DFT results

[r²SCAN] YPdZnIn in F-43m: modulus of elasticity in shear = 30.6 GPa, E = 82.9 GPa, Poisson coefficient = 0.35, ρ = 8.05 g/cm^3, bulk modulus B = 94.7 GPa, elastic anisotropy index Aᵁ = 0.98
[r²SCAN] rock-salt ScO: free-carrier plasma frequency = 7.76 eV, rms Fermi velocity ⟨v_F²⟩^(1/2) = 7.53 ×10⁵ m/s, interconnect figure of merit ρλ = 6.44 ×10⁻¹⁶ Ω m²